β-Si3N4 (P63/m), vacancy of Si, in its lowest form at each charge by DD-r2SCAN (remark: the supercell may bias an open shell's anisotropy; not checked against measurements) -> P_min (q = 0), lowest principal value of the elastic dipole tensor Pij (P > 0 for expansion) -10.4 eV, second-largest principal component of the elastic dipole tensor for charge state 0 (positive if the defect expands the lattice) 0.8 eV, largest principal value of the elastic dipole tensor in charge state 0 (positive for lattice expansion) 2.5 eV